Computed values

compound	symmetry	method	energy above hull (E_hull) [meV per atom]	cohesive energy (E_coh) [eV atom⁻¹]	density [g/cc]
C₅H₄CuO₄	P4₁2₁2, tetragonal	r²SCAN+rVV10	207	5.08	2.46
potassium beryllium fluoride K₃BeF₅	I4/mcm, tetragonal	r2SCAN meta-GGA	0.0	4.43	2.73